DFT results

* Ge$_{3}$Si$_{11}$ in R3m, +0.8% uniaxial strain along [1-100]: GFN1-xTB (tight binding) energy relative to the unstrained cell 0.515 meV/atom, uniaxial stress, positive in tension 0.928 GPa
* SiC in Cmmm, +2.25% shear strain between [010] and [100]: rev-vdW-DF2 energy relative to the unstrained cell 0.262 meV/atom, shear stress 0.266 GPa